With ωB97X-D3(BJ), we obtain for the transition state of the gas-phase oxidative addition Pt(CH3)2(cod) + N2H4 → Pt(CH3)2(NH2)2(cod) (singlet path; cod: 1,5-cyclooctadiene) (remark: spin-contaminated) a N-N distance (breaking bond) of 2.00 Å, a N-N Mayer bond order (breaking bond) of 0.57, a Pt-N distance (shorter forming bond) of 2.09 Å, a Pt-N Mayer bond order (shorter forming bond) of 0.55, a Pt-N distance (longer forming bond) of 2.24 Å and a Pt-N Mayer bond order (longer forming bond) of 0.47.